Computed values

When the gas-phase insertion WOCl4 + SiHCl → WO(SiHCl2)Cl3 is calculated with r2SCAN-D4//ωB97X-D3(BJ) (remark: the same calculation in ωB97M-V missed its lab check on transition metals' reaction enthalpies), the enthalpy change of the reaction at 298 K is -222.3 kJ mol⁻¹.